DFT results

ilmenite-type LiNbO3, -0.5% biaxial strain in the (0001) plane / r2SCAN / E_strained − E_unstrained 0.573 meV per atom / half-trace of the in-plane stress tensor (compression negative) -1.672 GPa
Ge3Se4O2 (space group P1), +2.4% biaxial strain in the (010) plane, other dimensions held / PET-OMAD-S (machine-learned potential) / E_strained − E_unstrained 6.109 meV per atom / half-trace of the in-plane stress tensor (compression negative) 1.708 GPa